RbInAs (No. 12) / DFT (PBEsol) / polycrystalline shear wave velocity: 1.391 km s⁻¹ / θ_D from elastic constants: 145.7 K
RbZnCoH₆ (No. 149) / DFT (r2SCAN) / lowest optical-branch frequency at the BZ center (negative for an imaginary mode): 62.33 cm^-1
Hf2Ti2PdCu (Cmmm), -3.6% biaxial strain in the (001) plane / OFR2 / N(E) within ~0.2 eV of E_F: 0.656 states/eV per atom
TiSiO₄ (No. 119) / MS0 / formation energy from the elements: -2.97 eV/atom
C₂H₃As (No. 36) / vdW-DF-cx / harmonic mean of the directional hole effective masses: 1.619 m_e
Cu₂GeSeS₂ (No. 9) / r2SCANh / theoretical band gap: 0.83 eV
Ca₄HfPtO₈ (No. 10), -4.5% biaxial strain in the (010) plane / PET-OMAD-S (machine-learned potential) / strain energy: 43.80 meV atom⁻¹ / mean biaxial stress (tension positive): -12.94 GPa
Hf5Al4 (P63/mcm) / r2SCAN+D3(BJ)-ATM / formation energy from the elements: -0.37 eV/atom